{"formula": "BaPbHf2O6 (barium lead hafnium oxide)", "sg": "P4/mmm, tetragonal", "case": "pressure: 5 GPa", "xc": "PET-OMat-S (machine-learned potential)", "V/N [Å³ per atom]": 14.2}
{"formula": "SiPb", "sg": "I-4m2, tetragonal", "xc": "DFT-PBEsol", "V/N [Å³ per atom]": 23.3}